Calculated properties

compound; symmetry; system; theory; remark; enthalpy of formation [eV per atom]
TaWIrPt5; Amm2; -; PBEsol; -; -0.46
In5GaP5As; Pmm2; -; PBEsol; -; -0.22
AsSe2; R-3m; -; HSE06+D3(BJ); -; 0.02
Hf5Te4; I4/m; -; PET-OMat-S (machine-learned potential); -; -0.65
C2H4N4; P21/c; -; r2SCAN+rVV10; doubtful: it includes the strain energy of another functional's geometry; -0.09
MoTiSe4; C2/m; -; r2SCAN+rVV10; -; -0.87
NiPtAuZn; P4/mmm; ferromagnetic configuration; LDA; doubtful: it includes the strain energy of another functional's geometry; -0.21
CsKLaBiSe4; P2/m; -; r2SCAN+D3(BJ); doubtful: it includes the strain energy of another functional's geometry; -1.49
Cr3Co4Si; I4/mmm; -; PBEsol; -; -0.07
InGaAl2Sb4; R3m; -; LDA; doubtful: it includes the strain energy of another functional's geometry; -0.10
YScGaN3; Imm2; -; WC; doubtful: it includes the strain energy of another functional's geometry; -1.48
Ca8Bi3SbO2; Amm2; -; HSE06; -; -1.66
W3Ir; Pm-3n; -; MACE-MPA-0 (machine-learned potential); -; -0.06
Ni2AuCuIn8; P422; -; optPBE-vdW; -; -0.08
TeSe; P63/mmc; -; PET-OMAD-S (machine-learned potential); -; 0.14
PtAuIn3; P2/m; -; BLYP; doubtful: it includes the strain energy of another functional's geometry; -0.22